Simulation summary

PBE0-D3(BJ) predicts that the gas-phase reaction GaH2(CF3) → GaH2 + CF3 has a Ga-C distance to the leaving ligand in the reactant of 2.025 Å, a total Wiberg-Mayer bond order to the leaving ligand of 0.79, a relaxed force constant of the bond that breaks of 201 N/m, a Bader charge on the leaving ligand in the reactant of -0.53 e and an electronic dissociation energy to unrelaxed fragments of 326 kJ/mol.
PBE0-D3(BJ) gives the gas-phase reaction GaMe3 → GaMe2 + Me a Ga-C distance to the leaving ligand in the reactant of 1.965 Å, a total Wiberg-Mayer bond order to the leaving ligand of 0.87, a relaxed force constant of the bond that breaks of 226 N/m, a Bader charge on the leaving ligand in the reactant of -0.44 e and an electronic dissociation energy to unrelaxed fragments of 359 kJ/mol.